We ran PET-OMat-S (machine-learned potential) on MgYAg2 in P4/mmm and found that its G$_H$ is 19.74 GPa, its isotropic Young's modulus in the Voigt–Reuss–Hill (VRH) scheme is 53.11 GPa, its elastic stiffness coefficient c$_{11}$ is 63.42 GPa, its elastic stiffness coefficient c$_{12}$ is 48.03 GPa, its elastic stiffness coefficient c$_{13}$ is 54.72 GPa and its elastic stiffness coefficient c$_{33}$ is 86.26 GPa.